Calculated properties

Q: What does RPBE on rescaled rev-vdW-DF2 geometries give for C_Si in Ti5Si3(0001) (Si/Ti-terminated, site depth 2.6 Å) (remark: the same calculation in rev-vdW-DF2 missed its lab check on pure metals)?
A: The C-on-Si formation energy E_form (chemical potentials: gas-phase CH4 − 2 H2 for C, elemental solid for Si) is 3.32 eV and the segregation energy relative to the equivalent site 5.1 Å below the surface (negative if this site is favored) is -0.11 eV.

Task: estimate the r²SCAN result for fluorite-type CoSi2 [#225] (remark: not checked against measurements).
Answer: SF, summed over both spins 32.8 Å⁻², average carrier speed at the Fermi level 8.18 ×10⁵ m/s and Fermi-level DOS per atom 0.320 states/(eV atom)

Task: estimate the transition-state theory on HSE06-D3(BJ)//r2SCAN+rVV10 with a ωB97M-V cluster correction result for the etch step (*O)3Si(CF3) + H2O(g) → (*O)3Si(OH) + CHF3(g) (H2O replacing CF3) on low-cristobalite SiO2(101) carrying 4.9 single silanol (≡Si–OH) sites per nm² (1.63 nm² slab model) (remark: r2SCAN+rVV10 missed its lab check on barriers; a higher saddle may lie on the way).
Answer: log₁₀ of the barrier-crossing rate (s⁻¹ per free site) from the gas phase at 25 °C and 1 Torr -17.1, log₁₀ of the barrier-crossing rate (s⁻¹ per free site) from the gas phase at 250 °C and 1 Torr -9.0, log₁₀ of the barrier-crossing rate (s⁻¹ per free site) from the gas phase at 600 °C and 1 Torr -4.6, log₁₀ of the surface reaction rate constant k (s⁻¹) from the adsorbed state at 25 °C -15.0, log₁₀ of the surface reaction rate constant k (s⁻¹) from the adsorbed state at 250 °C -3.6 and log₁₀ of the surface reaction rate constant k (s⁻¹) from the adsorbed state at 600 °C 2.4

Q: What does ωB97M-V/C-PCM//B3LYP-D4 give for Si-N bond scission by aqueous HF in SiF3-N(SiH3)2 (a model cluster for Si3N4) (1 M etchant, 3 more waters treated explicitly, associative channel) (remark: this method missed its lab check)?
A: The G_rel of the 3rd intermediate (adduct, T = 25 °C, zero at isolated reactants) is -26.7 kJ mol⁻¹, the Gibbs free energy of the fourth transition state (Si-N bond cleavage) relative to the separated reactants at 25 °C is -7.4 kJ mol⁻¹ and the Gibbs free energy of the product complex relative to the separated reactants at 25 °C is -36.0 kJ mol⁻¹.

Q: What does ωB97M-V//ωB97X-D3(BJ) give for gaseous HfCl3(OH2) (name: aquatrichlorohafnium) (remark: not checked against measurements)?
A: The IE_ad is 6.09 eV.

Q: What does r2SCAN+rVV10 give for a free-standing (112) film of 8 cation layers cut from tetragonal (P42/nmc) HfO2 (indexed on a 3.6 × 3.6 × 5.2 Å cell, 2×1 cell, bare) (remark: not checked against measurements; it may have no barrier to the lower form; only metastable)?
A: The surface energy per unit area (mean of both faces) is 2.06 J m-2, the energy above the bulk monoclinic (P21/c) polymorph is 713.4 meV per cation, the relative energy (vs. this slab's lowest-energy structure found) is 79 meV per cation and the size of the vacuum-level shift from one face to the other is 0.00 eV.

Task: estimate the scalar-relativistic LDA result for an isolated pair of neutral As and Rh atoms (lowest electronic state found, classical scattering by the repulsive part of the potential, by centre-of-mass energy) (remark: not checked against measurements).
Answer: transport cross-section σtr at E = 100 eV 4.31 Å², transport cross-section σtr at E = 300 eV 2.83 Å², transport cross-section σtr at E = 1000 eV 1.54 Å² and transport cross-section σtr at E = 3000 eV 0.822 Å²

Q: What does r2SCAN on HSE06 geometries give for P_Si in beta-Si3N4 (charge -2, spin 1/2, about C1 symmetry, nucleus: Si with 4 N at 1.73 to 1.74 Å, 5.55 Å from the atom with the most spin) (remark: this charge is never the stable one; the isotropic part lacks core polarization)?
A: The isotropic ²⁹Si hyperfine parameter A_iso is -6.69 MHz and the axial component b of the ²⁹Si hyperfine tensor (A∥ = a + 2b) is -0.21 MHz.